First-principles data

Calculations on LaAsTe$_3$ (No. 11) (ε_[100] = +1.5%, uniaxial) with LDA yield an energy relative to the unstrained cell of 2.199 meV/atom and a uniaxial stress, positive in tension of 1.543 GPa.
With PBE, we obtain for 3C-SiC (No. 216) (ε_[110] = -3%, uniaxial) an energy relative to the unstrained cell of 14.21 meV/atom and a uniaxial stress, positive in tension of -14.70 GPa.
With PET-MAD-S 1.6 (machine-learned potential), we obtain for PtPdSi$_4$ (No. 166) (+1.5% shear, axes [1-100] and [0001]) an energy relative to the unstrained cell of 0.144 meV/atom and a shear stress of 0.234 GPa.
Calculations on ordered Ge$_{0.5}$Si$_{0.5}$O$_2$ (No. 65) (ε_[100] = +1%, uniaxial) with rigid-ion Morse (force field) yield an energy relative to the unstrained cell of 0.944 meV/atom and a uniaxial stress, positive in tension of 3.333 GPa.
With SevenNet-0 (machine-learned potential), we obtain for BaPbSn$_2$O$_6$ (No. 121) ((001) biaxial strain, ε = -3%) an energy relative to the unstrained cell of 21.04 meV/atom and a mean in-plane stress, positive in tension of -7.867 GPa.
With SCAN, we obtain for calcite-type ScBO3 (R-3c) (+1.2% shear strain between [0001] and [1-100]) an energy relative to the unstrained cell of 0.397 meV/atom and a shear stress of 1.043 GPa.
Calculations on ordered Cd$_{0.5}$Zn$_{0.5}$Te (No. 160) ((0001) biaxial strain, ε = -0.75%) with r2SCAN (remark: doubtful: it includes the strain energy of another functional's geometry) yield an energy relative to the unstrained cell of 6.496 meV/atom.
Calculations on Ti$_3$NbN$_4$ (No. 123) (ε_[110] = +2.4%, uniaxial) with PBE (remark: doubtful) yield an energy relative to the unstrained cell of 8.911 meV/atom.